Computed values

PbKSb in P6_3mc was studied in LDA, where its B_0 equals 24 GPa.
MgScSe2 in P4/mmm was studied in PET-OMat-S (machine-learned potential), where its B_0 equals 70 GPa.
SnPdLa in P6_3/mmc was studied in PBEsol, where its B_0 equals 76 GPa.
Within PBEsol, ZrTa3C4 in I4/mmm is found to have a B_0 of 318 GPa.
YPdSn in P-62m was studied in PBEsol, where its B_0 equals 106 GPa.
ordered ZnSn0.5Si0.5P2 in I-4 was studied in PBEsol, where its B_0 equals 82 GPa.
Within SevenNet-l3i5 (machine-learned potential), NbSc2Si2 in P4/mbm is found to have a B_0 of 125 GPa.
Within PBEsol, Ga3Cu2Sc in P6/mmm is found to have a B_0 of 110 GPa.
Within HSE06, Ni2HfMg in Fm-3m is found to have a B_0 of 132 GPa.
ordered Hf2In0.5Ga0.5N in P-6m2 was studied in SevenNet-0 (machine-learned potential), where its B_0 equals 146 GPa.
In5N3As2 in R3m was studied in PET-OMat-S (machine-learned potential), where its B_0 equals 73 GPa.
Within PBEsol, MgYNS in P4/mmm is found to have a B_0 of 113 GPa.